DFT results

Sr2YAg2 (P4/mbm)
functional: r2SCAN meta-GGA
density of states within about 0.4 eV of the Fermi level: 0.836 states/eV per atom

HfNb4MoN6 (R3), P(N) defect (site 1 of 2), substitution level 1/24
functional: HSE06 hybrid DFT
density of states within about 0.4 eV of the Fermi level: 0.139 states/eV per atom